Calculations on K3H2F in Immm with HSE06 hybrid DFT yield a polycrystalline transverse sound velocity of 2.703 km s⁻¹ and a Debye temperature from elastic wave velocities of 320.6 K. With DFT (PBEsol), we obtain for HfTa3Pt8 in Immm a polycrystalline transverse sound velocity of 2.060 km s⁻¹ and a Debye temperature from elastic wave velocities of 273.1 K. Calculations on Y3LuO8 in Cm with MACE-MPA-0 (machine-learned potential) yield a polycrystalline transverse sound velocity of 3.027 km s⁻¹ and a Debye temperature from elastic wave velocities of 430.3 K. With PET-MAD-S 1.6+D3(BJ) (machine-learned potential), we obtain for CdHg5Se2Te4 in C2 a polycrystalline transverse sound velocity of 1.243 km s⁻¹ and a Debye temperature from elastic wave velocities of 130.4 K. Calculations on Ta2V4N3 in C2/m with PET-OMat-S (machine-learned potential) yield a polycrystalline transverse sound velocity of 3.159 km s⁻¹ and a Debye temperature from elastic wave velocities of 465.9 K. With DFT (PBEsol), we obtain for Al6P2As3Sb in P3m1 a polycrystalline transverse sound velocity of 3.309 km s⁻¹ and a Debye temperature from elastic wave velocities of 386.1 K. Calculations on TaMnRh2 in P4/mmm with HSE06 hybrid DFT (remark: doubtful: it relaxed to a cell whose proportions differ from the given one's by over 8%) yield a polycrystalline transverse sound velocity of 2.776 km s⁻¹ and a Debye temperature from elastic wave velocities of 376.0 K. With MACE-MPA-0+D3(BJ) (machine-learned potential), we obtain for ZnCdOS in Cc a polycrystalline transverse sound velocity of 2.065 km s⁻¹ and a Debye temperature from elastic wave velocities of 267.2 K. Calculations on Cd2Si2As3N in C2 with PET-OMat-S (machine-learned potential) yield a polycrystalline transverse sound velocity of 2.525 km s⁻¹ and a Debye temperature from elastic wave velocities of 304.4 K. With DFT (PBEsol), we obtain for YIn2AlN4 in Pm a polycrystalline transverse sound velocity of 2.938 km s⁻¹ and a Debye temperature from elastic wave velocities of 402.7 K. Calculations on Ga3Al2Bi2Sb3 in C2 with PET-OMat-S (machine-learned potential) yield a polycrystalline transverse sound velocity of 2.161 km s⁻¹ and a Debye temperature from elastic wave velocities of 225.9 K. With DFT (PBEsol), we obtain for K3Na3O2S in Cm a polycrystalline transverse sound velocity of 2.294 km s⁻¹ and a Debye temperature from elastic wave velocities of 264.1 K. With PET-OMat-S (machine-learned potential), we obtain for ReWCr10 in C2/m a polycrystalline transverse sound velocity of 3.502 km s⁻¹ and a Debye temperature from elastic wave velocities of 502.1 K. Calculations on SrKTlO2 in C2/m with rVV10 yield a polycrystalline transverse sound velocity of 1.920 km s⁻¹ and a Debye temperature from elastic wave velocities of 229.4 K. With PET-OMat-S (machine-learned potential), we obtain for Ca4Cu3AuGa2 in Cm a polycrystalline transverse sound velocity of 1.961 km s⁻¹ and a Debye temperature from elastic wave velocities of 234.7 K. Calculations on CuAg3Ge2S4Te2 in P1 with DFT (PBEsol) yield a polycrystalline transverse sound velocity of 1.843 km s⁻¹ and a Debye temperature from elastic wave velocities of 216.5 K. With DFT (PBEsol), we obtain for ordered Rb1.25K0.75S in Pm a polycrystalline transverse sound velocity of 1.584 km s⁻¹ and a Debye temperature from elastic wave velocities of 165.4 K. With DFT (PBEsol), we obtain for lead metaantimonate in C2/m a polycrystalline transverse sound velocity of 2.509 km s⁻¹ and a Debye temperature from elastic wave velocities of 336.1 K. Calculations on Co6In2CN in Fm-3m with MACE-MPA-0 (machine-learned potential) yield a polycrystalline transverse sound velocity of 3.159 km s⁻¹ and a Debye temperature from elastic wave velocities of 468.6 K. Calculations on SrPbHf2S2O4 in Cm with DFT (PBEsol) yield a polycrystalline transverse sound velocity of 2.924 km s⁻¹ and a Debye temperature from elastic wave velocities of 372.9 K. Calculations on ordered NiSn1.25Ge0.75 in P-43m with MACE-MPA-0 (machine-learned potential) yield a polycrystalline transverse sound velocity of 1.927 km s⁻¹ and a Debye temperature from elastic wave velocities of 241.8 K. Calculations on ordered KLiTe0.25Se0.75 in Pm with PET-OMAD-S (machine-learned potential) yield a polycrystalline transverse sound velocity of 2.175 km s⁻¹ and a Debye temperature from elastic wave velocities of 247.7 K. Calculations on ordered GaP0.25As0.5Sb0.25 in P-4m2 with DFT (PBEsol) yield a polycrystalline transverse sound velocity of 2.819 km s⁻¹ and a Debye temperature from elastic wave velocities of 325.9 K. With DFT (PBEsol), we obtain for K2ThSnS4 in P2/m a polycrystalline transverse sound velocity of 2.331 km s⁻¹ and a Debye temperature from elastic wave velocities of 256.4 K. Calculations on ordered CsZnAs0.75P0.25 in Imm2 with MACE-MPA-0 (machine-learned potential) yield a polycrystalline transverse sound velocity of 2.023 km s⁻¹ and a Debye temperature from elastic wave velocities of 211.4 K. Calculations on ordered Mg0.25Zn0.75ZrRh in I4mm with MACE-MPA-0 (machine-learned potential) yield a polycrystalline transverse sound velocity of 2.498 km s⁻¹ and a Debye temperature from elastic wave velocities of 324.0 K. Calculations on Y3ScHf4Ag4 in Cm with PET-MAD-S 1.6 (machine-learned potential) yield a polycrystalline transverse sound velocity of 1.785 km s⁻¹ and a Debye temperature from elastic wave velocities of 210.5 K. Calculations on Nb2WMo in Pmmm with r2SCAN meta-GGA yield a polycrystalline transverse sound velocity of 2.538 km s⁻¹ and a Debye temperature from elastic wave velocities of 332.6 K. Calculations on CoCuTi2 in Imm2 with r2SCAN meta-GGA yield a polycrystalline transverse sound velocity of 2.169 km s⁻¹ and a Debye temperature from elastic wave velocities of 306.7 K. Calculations on GaBAsSb in Pmm2 with DFT (PBEsol) yield a polycrystalline transverse sound velocity of 2.998 km s⁻¹ and a Debye temperature from elastic wave velocities of 363.3 K. With HSEsol, we obtain for LiCu2VS3Se in Cm a polycrystalline transverse sound velocity of 1.992 km s⁻¹ and a Debye temperature from elastic wave velocities of 237.0 K. Calculations on MgZn5TeSSe4 in Cm with MACE-MPA-0+D3(BJ) (machine-learned potential) yield a polycrystalline transverse sound velocity of 2.116 km s⁻¹ and a Debye temperature from elastic wave velocities of 246.0 K.